Calculated properties

We ran PBEsol+D3(BJ) on Cs2Sr2PAs (space group P4mm) (remark: doubtful) and found that its hole conductivity effective mass (directional harmonic mean) is 1.040 m_e.

When Mg2ZnCd2S5 (space group Imm2) is calculated with GGA-PBEsol, the hole conductivity effective mass (directional harmonic mean) is 0.630 m_e, the Voigt–Reuss–Hill shear modulus is 20.15 GPa, the Young's modulus E in the Hill approximation is 54.58 GPa, the largest normal-mode wavenumber at the simulation cell's Brillouin-zone center is 357.1 cm⁻¹, the mixing enthalpy with respect to Imm2 Mg2Zn3S5 and Imm2 Mg2Cd3S5 is 1.881 meV per atom and the Poisson's ratio from the Hill-averaged bulk and shear moduli is 0.354.

We ran TM on Ba2As2O7 (space group Imma, no. 74) and found that its hole conductivity effective mass (directional harmonic mean) is 1.449 m_e.

When Cs2AgRhH6 (space group P-3m1, no. 164) is calculated with OFR2, the hole conductivity effective mass (directional harmonic mean) is 1.757 m_e.

We ran r2SCAN meta-GGA on ordered Y2Se1.5S1.5 (space group Pmc2_1, no. 26) and found that its hole conductivity effective mass (directional harmonic mean) is 0.930 m_e.

We ran SG4 on Au2HgGeTeSSe2 (space group P1, no. 1) and found that its hole conductivity effective mass (directional harmonic mean) is 0.281 m_e.

When CaMgAgAlS4 (space group I-4, no. 82) is calculated with r2SCAN meta-GGA, the hole conductivity effective mass (directional harmonic mean) is 1.882 m_e, the largest normal-mode wavenumber at the simulation cell's Brillouin-zone center is 425.5 cm⁻¹ and the mixing enthalpy with respect to I-42m Mg2AgAlS4 and I-42m Ca2AgAlS4 is -3.972 meV per atom.

When KLiTe (space group P-6m2, no. 187) is calculated with GGA-PBEsol (remark: doubtful), the hole conductivity effective mass (directional harmonic mean) is 0.727 m_e.